{"formula": "Sn2Hf2Sc2C", "sg": "I4/mmm, No. 139", "xc": "r²SCAN", "Sc 3d PDOS at EF (states/eV/Sc atom)": 1.05, "Hf 5d PDOS at EF (states/eV/Hf atom)": 1.12, "Sn 5s PDOS at EF (states/eV/Sn atom)": 0.005, "Sn 5p PDOS at EF (states/eV/Sn atom)": 0.17, "C 2p PDOS at EF (states/eV/C atom)": 0.073}